DFT results

PBE run on half-Heusler HfCoSb in F-43m, no. 216 finished: calculated band gap Eg = 1.1 eV
r2SCAN+rVV10 run on tetragonal Cs2HgSiO4 in I-4, no. 82 finished: density = 6.28 g/cm³, energy above the convex hull of competing phases = 39 meV atom⁻¹, cohesive energy per atom = 4.30 eV atom⁻¹
r²SCAN run on orthorhombic CuGeO3 in Pmma finished: current spin polarization along the optimal direction = 0.0 %, maximum altermagnetic spin splitting = 0.00 eV, average altermagnetic (AM) splitting of opposite-spin bands = 0.000 eV, energy of the lowest non-altermagnetic order relative to the lowest altermagnetic order = -23.5 meV per magnetic atom
r²SCAN run on orthorhombic ScMoB3 in Cmcm, no. 63 finished: G-modulus = 224 GPa, E-modulus = 517 GPa
r²SCAN run on tetragonal HfNi4As2 in P4_2/mnm, no. 136 finished: density = 10.26 g/cm³, energy above the convex hull of competing phases = 12 meV atom⁻¹, cohesive energy per atom = 4.89 eV atom⁻¹, total density of states (TDOS) at EF = 0.77 per eV per atom
PBE run on Pt5Ga3 in Cmmm finished: density = 16.07 g/cm³, energy above the convex hull of competing phases = 18 meV atom⁻¹, cohesive energy per atom = 4.99 eV atom⁻¹, total density of states (TDOS) at EF = 0.35 per eV per atom
r2SCAN+D4 run on Cu2SO4 in Fddd finished: E_form = -1.0 eV atom⁻¹; vs observed: formation enthalpy = -748 kJ/mol (298.15 K)
r2SCAN+D4 run on LiYP2Se6 in R3 finished: E_form = -0.9 eV atom⁻¹
r²SCAN run on orthorhombic Li2CoGeO4 in Pmn2_1, no. 31 finished: magnetization M = 0.0 μB/atom
r²SCAN run on orthorhombic K2PtBiAs in Amm2, no. 38 finished: E_form = -0.5 eV atom⁻¹
HSE06 run on cubic elpasolite Cs2NaYF6 finished: calculated band gap Eg = 9.4 eV
PBE run on orthorhombic LiOsRh2 in Imm2, no. 44 finished: density = 12.25 g/cm³, energy above the convex hull of competing phases = 142 meV atom⁻¹, cohesive energy per atom = 5.34 eV atom⁻¹, total density of states (TDOS) at EF = 0.74 per eV per atom
r2SCAN+U run on double perovskite Sr2CrSbO6 in C2/m, no. 12 finished: calculated direct gap Eg^dir = 2.09 eV
r²SCAN run on hexagonal ReB4 in P6_3/mmc, no. 194 finished: cell volume per atom = 8 A^3/atom
r²SCAN run on tetragonal CsCo2As2 in I4/mmm, no. 139 finished: G-modulus = 37.4 GPa, E-modulus = 90.8 GPa
r²SCAN run on monoclinic Sc5Ga3 in C2/m, no. 12 finished: cell volume per atom = 21 A^3/atom